Simulation summary

r2SCAN predicts that the Al 2p core level of Cu2Al3 (P-3m1) (reference: aluminium, in space group 225) has a binding energy EB (EF = 0) of 72.97 eV, a core-level shift of 0.27 eV, an initial-state term of the binding energy shift ΔEB of 0.16 eV and a core-level shift due to final-state effects of 0.11 eV.
r2SCAN+U gives the Mo(3d5/2) photoemission peak of rutile MoO₂ (P4₂/mnm) a binding energy EB (EF = 0) of 229.15 eV.
r2SCAN gives the Se(3d) photoemission peak of rocksalt ScSe (reference: 2H-NbSe2, in space group 194) a binding energy EB (EF = 0) of 55.43 eV, a core-level shift of 2.33 eV, an initial-state term of the binding energy shift ΔEB of 1.98 eV and a core-level shift due to final-state effects of 0.35 eV.
r2SCAN+U predicts that the Al 2p3/2 core level of AlV2O4 (I41/amd) has a binding energy EB (EF = 0) of 75.44 eV.
r2SCAN predicts that the Zr(3d) photoemission peak of tetragonal ordered Hf₂.₅Zr₀.₅Ru₂ (P4/mmm) (reference: zirconium, in space group 194) has a binding energy EB (EF = 0) of 178.21 eV, a core-level shift of -0.59 eV, an initial-state term of the binding energy shift ΔEB of -0.67 eV and a core-level shift due to final-state effects of 0.09 eV.
r2SCAN gives the Sr 3d core level of SrAl4 (I4/mmm) (reference: strontium, in space group 225) a binding energy EB (EF = 0) of 133.36 eV, a core-level shift of -0.84 eV, an initial-state term of the binding energy shift ΔEB of -0.99 eV and a core-level shift due to final-state effects of 0.15 eV.
r2SCAN gives the B 1s core level of α-WB (I41/amd) (reference: ZrB2, in space group 191) a binding energy EB (EF = 0) of 189.02 eV, a core-level shift of 1.12 eV, an initial-state term of the binding energy shift ΔEB of 1.21 eV and a core-level shift due to final-state effects of -0.08 eV.
HSE06 predicts that the B 1s core level of ScB12 (Fm-3m) has a binding energy EB (EF = 0) of 187.14 eV.
r2SCAN gives the Cu(2p) photoemission peak of orthorhombic Cu₂GeS₃ (Imm2) (reference: copper, in space group 225) a binding energy EB (EF = 0) of 932.74 eV, a core-level shift of 0.04 eV, an initial-state term of the binding energy shift ΔEB of -0.77 eV and a core-level shift due to final-state effects of 0.81 eV.
r2SCAN predicts that the S(2p) photoemission peak of CSZr₂ MAX phase (P6₃/mmc) (reference: 2H-TaS2, in space group 194) has a binding energy EB (EF = 0) of 162.64 eV, a core-level shift of 1.83 eV, an initial-state term of the binding energy shift ΔEB of 1.54 eV and a core-level shift due to final-state effects of 0.30 eV.
r2SCAN predicts that the Te 3d core level of Bi8Te9 (R-3m) (reference: NiTe2, in space group 164) has a binding energy EB (EF = 0) of 572.81 eV, a core-level shift of 0.19 eV, an initial-state term of the binding energy shift ΔEB of -0.23 eV and a core-level shift due to final-state effects of 0.42 eV.
r2SCAN gives the Te(3d) photoemission peak of rhombohedral MgSn₄Te₅ (R3̄m) (reference: NiTe2, in space group 164) a binding energy EB (EF = 0) of 573.01 eV, a core-level shift of 0.39 eV, an initial-state term of the binding energy shift ΔEB of -0.13 eV and a core-level shift due to final-state effects of 0.52 eV.
r2SCAN predicts that the W(4f) photoemission peak of cubic ordered W₀.₅Mo₀.₅ (Fd3̄m) (reference: tungsten, in space group 229) has a binding energy EB (EF = 0) of 31.26 eV, a core-level shift of -0.14 eV, an initial-state term of the binding energy shift ΔEB of -0.08 eV and a core-level shift due to final-state effects of -0.06 eV.
HSE06 predicts that the Mo 3d5/2 core level of TaMoN (P4/nmm) has a binding energy EB (EF = 0) of 226.68 eV.
r2SCAN gives the Si 2p core level of Ta2Si (I4/mcm) (reference: silicon, in space group 227) a binding energy EB (EF = 0) of 98.85 eV, a core-level shift of 0.06 eV, an initial-state term of the binding energy shift ΔEB of 0.13 eV and a core-level shift due to final-state effects of -0.07 eV.
r2SCAN gives the O(1s) photoemission peak of rhombohedral Ag₂NiO₂ (R3̄m) (reference: IrO2, in space group 136) a binding energy EB (EF = 0) of 528.23 eV, a core-level shift of -1.77 eV, an initial-state term of the binding energy shift ΔEB of -1.34 eV and a core-level shift due to final-state effects of -0.44 eV.
r2SCAN gives the Fe(2p) photoemission peak of CuAl2-type FeSn₂ (reference: LaFePO, in space group 129) a binding energy EB (EF = 0) of 707.26 eV, a core-level shift of 0.46 eV, an initial-state term of the binding energy shift ΔEB of 0.40 eV and a core-level shift due to final-state effects of 0.06 eV.
r2SCAN predicts that the Cl(2p) photoemission peak of rhombohedral AgCl₁₂Pm₇ (R3̄) (reference: BiOCl, in space group 129) has a binding energy EB (EF = 0) of 199.22 eV, a core-level shift of 3.72 eV, an initial-state term of the binding energy shift ΔEB of 3.86 eV and a core-level shift due to final-state effects of -0.14 eV.
HSE06 gives the Si(2p3/2) photoemission peak of hexagonal CuSiY (P6₃/mmc) a binding energy EB (EF = 0) of 98.30 eV.
r2SCAN predicts that the Au(4f) photoemission peak of A15 AuTa₃ (reference: gold, in space group 225) has a binding energy EB (EF = 0) of 85.18 eV, a core-level shift of 1.18 eV, an initial-state term of the binding energy shift ΔEB of 1.58 eV and a core-level shift due to final-state effects of -0.40 eV.
HSE06 predicts that the Ge(3d5/2) photoemission peak of orthorhombic Cu₂GeSe₃ (Imm2) has a binding energy EB (EF = 0) of 30.15 eV.
HSE06 gives the Y(3d5/2) photoemission peak of orthorhombic IrSiY (Pnma) a binding energy EB (EF = 0) of 154.58 eV.
r2SCAN gives the Ir(4f) photoemission peak of cubic Bi₂Ir₂O₇ (Fd3̄m) (reference: iridium, in space group 225) a binding energy EB (EF = 0) of 61.24 eV, a core-level shift of 0.44 eV, an initial-state term of the binding energy shift ΔEB of 0.18 eV and a core-level shift due to final-state effects of 0.26 eV.
HSE06 predicts that the Si 2p3/2 core level of Si3C (P-4m2) (remark: The crystal has few states at the Fermi level, so the lifted electron may raise that level in the supercell, and the energy with it. In r2SCAN such crystals' lines lay up to 0.8 eV above those with the electron taken out) has a binding energy EB (EF = 0) of 99.58 eV.
r2SCAN gives the Sc(2p) photoemission peak of rocksalt AsSc (Fm3̄m) (reference: scandium, in space group 194) a binding energy EB (EF = 0) of 399.40 eV, a core-level shift of 1.10 eV, an initial-state term of the binding energy shift ΔEB of 0.42 eV and a core-level shift due to final-state effects of 0.69 eV.
r2SCAN gives the Ni(2p) photoemission peak of hexagonal B₂MgNi₃ (P6₄22) (reference: NiAl, in space group 221) a binding energy EB (EF = 0) of 853.15 eV, a core-level shift of 0.35 eV, an initial-state term of the binding energy shift ΔEB of 0.41 eV and a core-level shift due to final-state effects of -0.06 eV.
r2SCAN gives the Al(2p) photoemission peak of τ-AlMn (P4/mmm) (reference: aluminium, in space group 225) a binding energy EB (EF = 0) of 72.02 eV, a core-level shift of -0.68 eV, an initial-state term of the binding energy shift ΔEB of -0.98 eV and a core-level shift due to final-state effects of 0.30 eV.
r2SCAN predicts that the C(1s) photoemission peak of AlCCr₂ MAX phase (P6₃/mmc) (reference: graphite, in space group 194) has a binding energy EB (EF = 0) of 282.59 eV, a core-level shift of -1.81 eV, an initial-state term of the binding energy shift ΔEB of -0.54 eV and a core-level shift due to final-state effects of -1.27 eV.
r2SCAN gives the S 2p core level of V3S (I-42m) (reference: 2H-TaS2, in space group 194) a binding energy EB (EF = 0) of 163.81 eV, a core-level shift of 3.00 eV, an initial-state term of the binding energy shift ΔEB of 2.78 eV and a core-level shift due to final-state effects of 0.22 eV.
r2SCAN gives the In 3d core level of CoIn3 (P42/mnm) (reference: indium, in space group 139) a binding energy EB (EF = 0) of 444.09 eV, a core-level shift of 0.19 eV, an initial-state term of the binding energy shift ΔEB of 0.12 eV and a core-level shift due to final-state effects of 0.07 eV.
HSE06 gives the Pd(3d5/2) photoemission peak of tetragonal BaPdSn₃ (I4mm) a binding energy EB (EF = 0) of 334.39 eV.
r2SCAN gives the Sc(2p) photoemission peak of orthorhombic In₄Sc₃Y (Pmma) (reference: scandium, in space group 194) a binding energy EB (EF = 0) of 398.44 eV, a core-level shift of 0.14 eV, an initial-state term of the binding energy shift ΔEB of 0.50 eV and a core-level shift due to final-state effects of -0.36 eV.